Q: What does DFT-LDA give for tetragonal intermetallic WIr2In(110) surface [P4/mmm] (4.0 Å thick)?
A: The density of states within about 0.2 eV of the Fermi level is 0.879 states/eV per atom.